scalar-relativistic Hartree-Fock predicts that a pair of neutral Cr and Ba atoms in vacuum (lowest-energy state found, with respect to the isolated atoms) (remark: not checked against measurements) has a V(r = 0.7 Å) of 656.6 eV, a V(r = 0.8 Å) of 415.8 eV, a V(r = 0.9 Å) of 268.4 eV, a V(r = 1 Å) of 171.4 eV, a V(r = 1.1 Å) of 113.6 eV and a V(r = 1.2 Å) of 76.98 eV.
r2SCAN+rVV10 predicts that an Gd_Hf–V_O pair at the 180° domain wall lying in the (010) plane of the polar o-phase (Pca2₁) of HfO2 (tetragonal mode preserved across the wall, polar layers in registry, q = +1, defect pair at (0, 0, 0) and (0.25, -0.25, 0.25) in the nonpolar parent cell, 3-fold coordinated O site, one pair per 53 Å² of wall) (remark: the defect changes its form as the wall passes) has a shortest bond length of Gd in the energetically favored domain of 2.14 angstrom and a q_Bader(Gd) in the preferred domain of 2.17 e.
binary-encounter-Bethe (BEB) theory on Hartree-Fock orbitals with an ωB97M-V threshold predicts that gaseous BMe2Br (name: bromodimethylborane) (remark: not checked against measurements) has a kiz (Maxwellian, Te = 2 eV) of 2.4e-16 m³/s, a kiz (Maxwellian, Te = 3 eV) of 2.2e-15 m³/s, a kiz (Maxwellian, Te = 5 eV) of 1.5e-14 m³/s and a kiz (Maxwellian, Te = 10 eV) of 8.1e-14 m³/s.
HSE06 gives single Al adatom on a freestanding 1T-PtSe2 monolayer (remark: depends on the cell's size; the same atoms are lower as another defect; not checked against measurements) a binding energy of the free neutral atom to the sheet (positive if bound) of 2.36 eV.
r2SCAN+rVV10 predicts that the band of the antisymmetric Al-N stretch of N bonded to three Al and Si (mixed with the skeletal bend at Al bonded to four N; one mode per cell) at the reacting site after the step SiMe3(NMe2) → SiMe3* + NMe2* on bare AlN(10-10) (0.9 nm² cell) (remark: not checked against measurements; the product may have lower forms) has a surface-normal component of the infrared intensity per cell of 0.0 km/mol.
PBEsol + Landauer transport predicts that an interstitial hydrogen impurity at the (101) twin interface in C54 TiSi2 (1.24 solute atoms per square nanometre, a-axis shortest, c-axis longest) (remark: the same calculation in r2SCAN missed its lab check on pure metals' clean boundaries; the solute hardly binds there; the solute's site lies off the boundary plane; may not be converged) has a segregation-induced change in GB specific resistance of 0.104 fΩ m², an area-specific resistance of 1.07 fΩ m², an electron reflection coefficient R (mean) of 40.8 % and a Landauer conductance per unit area of 0.3804 ×10¹⁵ S/m².
optB88-vdW//rev-vdW-DF2 gives CHNH adsorbate on Al3Ti(110), Al-terminated (remark: the same calculation in rev-vdW-DF2 missed its lab check) a formation energy (gas-phase references: CH4, NH3, H2) of 1.15 eV.
r2SCAN predicts that interstitial H in the SiO2/Si(111) interface region (site in a-SiO2 at 0.1 Å from interface no. 2, coordinated by 2 Si in the +1 state and by 1 Si in the -1 state) (remark: one site in one model; the same calculation in HSE06 missed its lab check) has an E(+1/-1) − EV, with EV of Si of 0.63 eV.
B2GP-PLYP-D3(BJ)//ωB97X-D3(BJ) predicts that dissociative electron capture by gaseous SiCl(OH)2 to give Si(OH)2 + Cl⁻ (remark: not checked against measurements) has an Eth (thermochemical, 0 K) of -0.80 eV.
HISS predicts that a-InGaZnO4:F_i (at a site where it rests at charge -1 as a fluoride ion, with F bonded to Ga at 2.06 Å, Ga at 2.23 Å, In at 2.24 Å, In at 2.61 Å, Fermi level at the conduction band minimum, against ½F2) (remark: a learned potential made the glass; not checked against measurements; one site in one model) has an E_form, charge state -1 of -3.32 eV.
transition-state theory on r2SCAN+rVV10 predicts that the reaction C=C + HF → C(F)-CH of one molecule with one C=C bond in a-C:H with 36 at.% H (modeled as C96H54) (at one 1.32 Å bond picked as typical, with the attacked C bonded to 3 C, and the double bond's other C to 3 C at angles of 116° and 126° to the bond) (remark: not checked against measurements; the glass is a bond-switching model; may be several orders of magnitude too high; no tunnelling or back reaction) has a log10 of the reaction rate constant k in s⁻¹ at 25 °C, starting from the molecular precursor state beside the bond of -26.5 and a log10 of the reaction rate per bond in s⁻¹ at 25 °C, in equilibrium with the gas at 1 bar of -26.5.
r2SCAN-D4//PBE0-D3(BJ) predicts that the gas-phase reaction YCl2(OSiMe3) → YCl2 + OSiMe3 (remark: not checked against measurements) has a bond dissociation enthalpy at 298 K of 542.0 kJ/mol.
transition-state theory on HSE06-D3(BJ)//r2SCAN+rVV10 predicts that MoCl5 adsorbed on a full inhibitor layer of pyrrole (bound by pyrrole + OH* → C4H4N* + H2O; 2.7 per nm²), less one molecule per cell, on amorphous Al2O3 with 7.2 OH per nm² (1.11 nm² cell, gas at 10 Pa) (remark: not checked against measurements; its electronic state is in doubt; one patch of a glass that a learned potential made; the slab has a lower form; with estimated vibrations) has a log10 of the equilibrium site occupancy (fraction of sites) by the intact molecule at 400 °C, neglecting reactions of -0.4.
HSE06 ΔSCF predicts that an O atom (bonded to 1 H at 0.96 Å, 1 Zn at 2.14 Å and 2 Hf at 2.15 to 2.76 Å; bonded to the added H; 1.0 Å into the amorphous HfO2 from the interface) at interstitial H (charge +1; 0.2 Å into the amorphous HfO2 from the interface) in a stack of amorphous HfO2 on amorphous In3GaZn2O8 (remark: atoms' shifts narrowly missed their lab check; one small model of the interface; includes this model's interface dipole) has an O 1s chemical shift from the average binding energy in the bulk-like region of the amorphous In3GaZn2O8 in the absence of the defect of 1.76 eV.
r2SCAN+rVV10 with PBEsol's Born charges and ε∞ gives a (100) superlattice of rutile TiO2 and SiO2 (5 and 1 cation planes in turn, stress-free, space group P2/m, the ideal rutile cell's axes, single domain at 0 K and fixed strain) (remark: this method missed its lab check; undoped rutile TiO2 comes out much too soft) an average total (electronic + ionic) dielectric constant of 104, an out-of-plane static dielectric constant of 63.8, a static relative permittivity along the a axis of 63.9, a b-axis static k value of 71.3 and a c-axis static dielectric constant of 176.
r2SCAN+rVV10 gives Hf0.5Zr0.5O2 (Pca2₁) doped with Si at 6.25% of the cation sublattice (zero stress, single Hf15Zr15Si2O64 SQS, single domain, axis 1 ∥ long axis, axis 3 ∥ P (fluorite reference)) (remark: not checked against measurements) a piezoelectric coefficient e33 of -1.78 C/m2, a piezoelectric coefficient e31 of -2.07 C/m2, a piezoelectric coefficient e32 of -1.57 C/m2, a piezoelectric coefficient e15 of -0.41 C/m2 and a piezoelectric coefficient e24 of 0.71 C/m2.